DFT results

Compound, Space group, Method, Ca 3d partial density of states at the Fermi level per eV per Ca atom
hexagonal CaMg₁₅, #187, DFT (r2SCAN), 1.11